First-principles data

cubic SrP (Fm$\bar{3}$m) by PET-OMAD-S (machine-learned potential) → energy relative to the C2/m structure 263.4 meV/atom
diamond (carbon) by PET-OMAD-S (machine-learned potential) → energy relative to the C2/m structure -223.9 meV/atom